Calculated properties

[PBEsol] ordered Ge0.4Sn0.6 in R3m, +3% (0001) biaxial strain: total energy per atom referenced to zero strain = 16.77 meV atom⁻¹, avg. in-plane stress (+ = tension) = 2.855 GPa
[rigid-ion Morse (force field)] α-quartz GeO2 in P3121, -3% (0001) biaxial strain: total energy per atom referenced to zero strain = 3.929 meV atom⁻¹, avg. in-plane stress (+ = tension) = -1.367 GPa
[HSE06] Sn5GeSi3C3 in Cm, -1% (010) biaxial strain: total energy per atom referenced to zero strain = 2.650 meV atom⁻¹, avg. in-plane stress (+ = tension) = -2.142 GPa
[MACE-MPA-0 (machine-learned potential)] Sn2Pb3Se2Te3 in R3m, -2.4% strain applied along the [1-100] axis: total energy per atom referenced to zero strain = 2.272 meV atom⁻¹, tension-positive uniaxial stress = -0.915 GPa